Simulation summary

Compound; Space group; System; Functional; Remark; Result
PtSeTe; P3m1; neutral Pt antisite on the Se site, 27 atoms/cell; r2SCAN+rVV10; -; "mean outward displacement of first-shell atoms from the defect site -0.041 Å; maximum host-atom displacement Δr_max 0.288 Å"
Al₂B₄PAs₅; Cm; neutral Al vacancy (next to 2 As and 2 P), 36 atoms/cell; r2SCAN; -; "mean outward displacement of first-shell atoms from the defect site -0.200 Å; maximum host-atom displacement Δr_max 0.500 Å"
ZrMoN₂; R3̄; neutral Mo antisite on the Zr site (site 2 of 2), 48 atoms/cell; PBEsol; -; "mean outward displacement of first-shell atoms from the defect site -0.043 Å; maximum host-atom displacement Δr_max 0.077 Å"
CaLa3Se4; Pm-3m; neutral Se-on-Ca antisite, 32-atom cell; r2SCAN; -; "mean outward displacement of first-shell atoms from the defect site 0.249 Å; maximum host-atom displacement Δr_max 0.591 Å"
Ta₃W₄Mo; R3; neutral Mo vacancy, 32 atoms/cell; r2SCAN; -; "mean outward displacement of first-shell atoms from the defect site 0.020 Å; maximum host-atom displacement Δr_max 0.080 Å"
scheelite YLF; -; neutral Li antisite on the Y site, 24 atoms/cell; HSE06; doubtful: the cell, or its vacuum, may be too small for this result; "mean outward displacement of first-shell atoms from the defect site 0.178 Å; maximum host-atom displacement Δr_max 0.569 Å"
Zn₄SSe₂Te; Amm2; neutral Zn vacancy (next to 2 S and 2 Se), 32 atoms/cell; r2SCAN; -; "mean outward displacement of first-shell atoms from the defect site 0.021 Å; maximum host-atom displacement Δr_max 0.233 Å"
GeSiCSn; I2₁2₁2₁; neutral Si antisite on the C site, 32 atoms/cell; HSE06; doubtful: the result may have an error that comes from the set-up or the analysis; mean outward displacement of first-shell atoms from the defect site 0.317 Å
Sc₂ZrCoCu₂Al₃; Amm2; neutral Sc vacancy, 36 atoms/cell; r2SCAN; -; "mean outward displacement of first-shell atoms from the defect site -0.009 Å; maximum host-atom displacement Δr_max 0.083 Å"
TaPt₂S₂Se₄; Cm; neutral Pt vacancy (next to 1 S and 5 Se), 27 atoms/cell; r2SCAN+D3(BJ); -; "mean outward displacement of first-shell atoms from the defect site -0.028 Å; maximum host-atom displacement Δr_max 0.171 Å"
Sc₃Ru₂In₃; P31m; neutral Sc vacancy, 24 atoms/cell; r2SCAN; -; "mean outward displacement of first-shell atoms from the defect site -0.064 Å; maximum host-atom displacement Δr_max 0.299 Å"
Ca₂Ni₃P₄; P4̄m2; neutral Ni vacancy (site 2 of 3), 36 atoms/cell; r2SCAN; -; "mean outward displacement of first-shell atoms from the defect site 0.004 Å; maximum host-atom displacement Δr_max 0.058 Å"
TaW₄Mo; P3̄m1; neutral Ta antisite on the W site (next to 3 Mo and 5 W), 36 atoms/cell; r2SCAN; -; "mean outward displacement of first-shell atoms from the defect site 0.019 Å; maximum host-atom displacement Δr_max 0.025 Å"
K2IrBr6; Fm-3m; neutral Br vacancy, 36-atom cell; r2SCAN; -; "mean outward displacement of first-shell atoms from the defect site 0.053 Å; maximum host-atom displacement Δr_max 0.183 Å"
In5Te2SeS2; C2/m; neutral Se-on-Te antisite, 30-atom cell; r2SCAN; -; "mean outward displacement of first-shell atoms from the defect site -0.110 Å; maximum host-atom displacement Δr_max 0.123 Å"
RuIrPd; P3m1; neutral Ir vacancy (site 1 of 2), 54 atoms/cell; r2SCAN; -; "mean outward displacement of first-shell atoms from the defect site -0.035 Å; maximum host-atom displacement Δr_max 0.071 Å"
SrMg5; P6/mmm; neutral Mg-on-Sr antisite, 72-atom cell; r2SCAN; -; "mean outward displacement of first-shell atoms from the defect site -0.051 Å; maximum host-atom displacement Δr_max 0.234 Å"
SrAuP; Pmmm; neutral P vacancy, 24 atoms/cell; r2SCAN; -; "mean outward displacement of first-shell atoms from the defect site 0.106 Å; maximum host-atom displacement Δr_max 0.207 Å"
YRhAl₄Ge₂; R3̄m; neutral Rh antisite on the Ge site, 32 atoms/cell; r2SCAN; -; "mean outward displacement of first-shell atoms from the defect site -0.071 Å; maximum host-atom displacement Δr_max 0.079 Å"
InGaB₂P₄; Amm2; neutral P antisite on the Ga site, 32 atoms/cell; r2SCAN; -; "mean outward displacement of first-shell atoms from the defect site 0.043 Å; maximum host-atom displacement Δr_max 0.110 Å"
K2P3; Fmmm; neutral P vacancy (4-fold site), 30-atom cell; HSE06; -; "mean outward displacement of first-shell atoms from the defect site -0.759 Å; maximum host-atom displacement Δr_max 0.813 Å"
SrNiGe₂; R3̄m; neutral Ge vacancy, 32 atoms/cell; r2SCAN; -; "mean outward displacement of first-shell atoms from the defect site 0.062 Å; maximum host-atom displacement Δr_max 0.192 Å"
Sn₂Si₂Ge₃; P1; neutral Si vacancy (site 3 of 4), 42 atoms/cell; PBEsol; -; "mean outward displacement of first-shell atoms from the defect site -0.487 Å; maximum host-atom displacement Δr_max 1.474 Å"
Ru₃Co₃Ge₂Si₄; Amm2; neutral Co vacancy (site 2 of 3), 36 atoms/cell; r2SCAN; -; "mean outward displacement of first-shell atoms from the defect site -0.034 Å; maximum host-atom displacement Δr_max 0.153 Å"